r2SCAN+U+rVV10 predicts that Rb2FeCrBr6 [Cc, monoclinic] has a net magnetic moment μ of 0.00 μB/atom. r²SCAN predicts that Na3CuC4 [R-3m, rhombohedral] has a net magnetic moment μ of 0.00 μB/atom. vdW-DF-cx predicts that tungsten sulfide selenide [R3m, rhombohedral] has a net magnetic moment μ of 0.00 μB/atom. r2SCAN+rVV10 gives Ba2IrTaSe6 [R-3] a net magnetic moment μ of 0.00 μB/atom. GGA-PBE predicts that GdNiSb [P6_3/mmc, hexagonal] has a net magnetic moment μ of 2.35 μB/atom. r2SCAN+D4 predicts that ScTa4C3F [P-3m1, trigonal] has a net magnetic moment μ of 0.00 μB/atom. HSE06 predicts that cesium silicofluoride [Fm-3m, cubic] has a net magnetic moment μ of 0.00 μB/atom. r²SCAN predicts that TiRhCuIn [F-43m, cubic] has a net magnetic moment μ of 0.00 μB/atom. r2SCAN+rVV10 predicts that AcTh2H6 [I4/mmm, tetragonal] has a net magnetic moment μ of 0.00 μB/atom. r²SCAN gives LaRh3Si2 [P6/mmm, hexagonal] a net magnetic moment μ of 0.00 μB/atom. HSE06+D3 predicts that BeSnF4 [P2_1/m, monoclinic] has a net magnetic moment μ of 0.00 μB/atom. r2SCAN+U gives Ba3NiO4 [P4/mbm, tetragonal] a net magnetic moment μ of 0.00 μB/atom.